| Compound | Symmetry | Theory | Result |
|---|---|---|---|
| Al2FeGe | No. 33 | r2SCAN | mass per unit volume 5.24 g/cm³; cohesive energy of the solid 3.98 eV atom⁻¹; density of states at the Fermi level 0.293 per eV per atom |
| TaWNi6 | Pmm2 | r2SCAN | mean atomic volume 11.8 Å³ per atom |